Computed values

We ran DFT (LDA) on the Mg₃La₃Pt₂Pd (101̄0) surface [P6̄2m] (thickness t = 19.8 Å) (remark: doubtful: it includes the strain energy of another functional's geometry) and found that its surface energy is 1.16 J/m².

We ran HSE12s on the ZrPd₄Zn₅ (1 1 0) surface [P4/mmm] (thickness t = 6.5 Å) (remark: doubtful: it includes the strain energy of another functional's geometry) and found that its surface energy is 1.28 J/m².

We ran hybrid DFT (HSE06) on the (10-11) surface of Ag3Cu2 [R-3m] (12.0 Å film) (remark: doubtful: it includes the strain energy of another functional's geometry) and found that its surface energy is 0.94 J/m².

We ran PET-OMat-S (machine-learned potential) on the (110) surface of Mn3Ni2 [P4/mmm] (7.8 Å film) and found that its surface energy is 1.89 J/m².

We ran DFT (r2SCAN) on the HfV₃In₂C₂ (112̄0) surface [P3m1] (thickness t = 7.6 Å) and found that its surface energy is 2.14 J/m².

When the In₂Al₃P₃As₂ (0 1 0) surface [Cm] (thickness t = 8.1 Å) is calculated with DFT (PBEsol), the surface energy is 0.75 J/m².

When the (110) surface of Zr2NbAu [P4/mmm] (7.3 Å film) is calculated with DFT (r2SCAN), the surface energy is 1.79 J/m².

When a (1 1 1) slab of cesium hexabromotungstate(IV) [Fm3̄m] (thickness t = 6.1 Å) is calculated with LDA+SOC (remark: doubtful: it includes the strain energy of another functional's geometry), the surface energy is 0.13 J/m².

We ran hybrid DFT (HSE06) on the Ti₆RuCu₅ (0 1 0) surface [Cmm2] (thickness t = 6.5 Å) (remark: doubtful: it includes the strain energy of another functional's geometry) and found that its surface energy is 1.79 J/m².

When the (010) surface of SrSO3 [P21/m] (7.9 Å film) is calculated with DFT (r2SCAN), the surface energy is 0.67 J/m².

We ran rVV10 on the B₅P₂AsSb₂ (1 0 0) surface [C2] (thickness t = 15.3 Å) (remark: doubtful: it includes the strain energy of another functional's geometry) and found that its surface energy is 1.82 J/m².

We ran DFT (PBEsol) on the Cu₂Ge₃O₈ (1 0 0) surface [C2/m] (thickness t = 9.6 Å) (remark: not the ground state) and found that its surface energy is 0.50 J/m².